According to r2SCAN + spin-orbit coupling, FeRuP4 (P2/m) (remark: The undoped crystal's own electrons and holes change the coefficient by 10 μV/K or more up to 10¹⁹ per cm³ at 600 K and up to 10²⁰ at 900 K, and the second set's often at heavier doping and lower temperature too. Those values hang on the gap, and on giving electrons and holes the same relaxation time. r2SCAN usually makes a gap too narrow. HSE06 gives these bands a gap of 1.11 eV) has a undoped Seebeck coefficient (300 K) of 222 μV/K, a undoped Seebeck coefficient (600 K) of 101 μV/K and a undoped Seebeck coefficient (900 K) of 62 μV/K.
According to r2SCAN + spin-orbit coupling, IrP2 (P21/c) (remark: The undoped crystal's own electrons and holes change the coefficient by 10 μV/K or more up to 10¹⁹ per cm³ at 900 K, and the second set's often at heavier doping and lower temperature too. Those values hang on the gap, and on giving electrons and holes the same relaxation time. r2SCAN usually makes a gap too narrow. HSE06 gives these bands a gap of 1.17 eV) has a undoped Seebeck coefficient (best conducting, 600 K) of 481 μV/K, a undoped Seebeck coefficient (best conducting, 900 K) of 262 μV/K, a undoped Seebeck coefficient (second, 600 K) of 463 μV/K, a undoped Seebeck coefficient (second, 900 K) of 3 μV/K, a undoped Seebeck coefficient (third, 600 K) of -208 μV/K and a undoped Seebeck coefficient (third, 900 K) of 342 μV/K.
At the r2SCAN + spin-orbit coupling level, stannite Cu2ZnSiS4 (I-42m) shows a undoped Seebeck coefficient (a, 900 K) of -633 μV/K and a undoped Seebeck coefficient (c, 900 K) of -591 μV/K.
According to r2SCAN + spin-orbit coupling, MgPtO3 (R3c) (remark: The undoped crystal's own electrons and holes change the coefficient by 10 μV/K or more up to 10¹⁸ per cm³ at 900 K, and the second set's often at heavier doping and lower temperature too. Those values hang on the gap, and on giving electrons and holes the same relaxation time. r2SCAN usually makes a gap too narrow. HSE06 gives these bands a gap of 2.71 eV) has a undoped Seebeck coefficient (900 K) of -422 μV/K.
At the r2SCAN + spin-orbit coupling level, BaMgSnSb2 (Cmc2_1) (remark: The undoped crystal's own electrons and holes change the coefficient by 10 μV/K or more up to 10²¹ per cm³ at 300 K, up to 10²¹ at 600 K and up to 10²¹ at 900 K, and the second set's often at heavier doping and lower temperature too. Those values, of which some even have their sign reversed, hang on the overlap, and on giving electrons and holes the same relaxation time. r2SCAN can close a real gap. HSE06 gives these bands no gap) shows a undoped Seebeck coefficient (300 K) of -4 μV/K, a undoped Seebeck coefficient (600 K) of -12 μV/K and a undoped Seebeck coefficient (900 K) of -20 μV/K.
According to r2SCAN + spin-orbit coupling, K2AuP (Cmcm) (remark: The undoped crystal's own electrons and holes change the coefficient by 10 μV/K or more up to 10¹⁹ per cm³ at 900 K, and the second set's often at heavier doping and lower temperature too. Those values hang on the gap, and on giving electrons and holes the same relaxation time. r2SCAN usually makes a gap too narrow. HSE06 gives these bands a gap of 1.41 eV) has a undoped Seebeck coefficient (a, 600 K) of -811 μV/K, a undoped Seebeck coefficient (a, 900 K) of -568 μV/K, a undoped Seebeck coefficient (b, 600 K) of -358 μV/K, a undoped Seebeck coefficient (b, 900 K) of -280 μV/K, a undoped Seebeck coefficient (c, 600 K) of -804 μV/K and a undoped Seebeck coefficient (c, 900 K) of -556 μV/K.
At the r2SCAN + spin-orbit coupling level, ordered Cd0.5Zn0.5Te0.75Se0.25 (C2) shows a undoped Seebeck coefficient (600 K) of -664 μV/K and a undoped Seebeck coefficient (900 K) of -436 μV/K.
At the HSE06 + spin-orbit coupling level, Ag2CdGeO4 (I-4) shows a undoped Seebeck coefficient (a, 600 K) of -388 μV/K, a undoped Seebeck coefficient (a, 900 K) of -296 μV/K, a undoped Seebeck coefficient (c, 600 K) of -672 μV/K and a undoped Seebeck coefficient (c, 900 K) of -479 μV/K.